r²SCAN gives a Zn atom (bonded to 5 O; 3.61 Å from the defect) at an O vacancy (charge 0; the missing O was bonded to 2 Ga and 1 Zn; nearest metals Ga at 1.5 Å, Ga at 1.6 Å, Zn at 2.2 Å, Zn at 3.6 Å and Zn at 3.6 Å) in a-InGaZnO (In:Ga:Zn = 1:4:1) (remark: not checked against measurements; a learned potential made the glass; with the core hole its sign may differ) an initial-state contribution to the Zn 1s binding energy shift from the average over Zn atoms in the defect-free film of 0.18 eV and an initial-state Zn 1s core-level shift (CLS) from the same atom's binding energy in the pristine structure of -0.01 eV.
r2SCAN-D4//ωB97X-V gives gaseous RuH(OH)Cl4 (remark: the singlet is spin-contaminated, so the true gap may be twice this; a structure keeps a stray imaginary mode; spin-contaminated; a species has a lower, rearranged form) an E_S − E_T of 18.0 kJ mol⁻¹.
r²SCAN predicts that a Ga atom (bonded to 4 O; 3.30 Å from the defect) at an O vacancy holding one H (charge -1; as H on metal; the missing O was bonded to 2 In and 2 Zn; nearest metals In at 1.7 Å, In at 2.1 Å, Zn at 2.3 Å, Zn at 2.3 Å and In at 3.2 Å) in a-InGaZnO (In:Ga:Zn = 4:2:3) (remark: not checked against measurements; a learned potential made the glass; metals trap two of the electrons, and in HSE06 such forms are almost never as stable as charge +1; without the cell's charged background, about 0.2 eV higher per unit of positive charge; with the core hole its sign may differ) has an initial-state contribution to the Ga 1s binding energy shift from the average over Ga atoms in the defect-free film of -0.03 eV and an initial-state Ga 1s core-level shift (CLS) from the same atom's binding energy in the pristine structure of -0.13 eV.
G₀W₀@r2SCAN + r2SCAN relaxation energies predicts that Ir on Bi's site in Aurivillius-phase SrBi2Ta2O9 in Cmc21 (remark: spin-orbit coupling matters here, and is left out; less sure for a partly filled d or f shell; the carriers may be the host's own; a charge may not be stable; the host's gap is unsure; not converged with the cell's size; not checked against measurements) has a transition level (4+/3+) above E_v of 1.04 eV.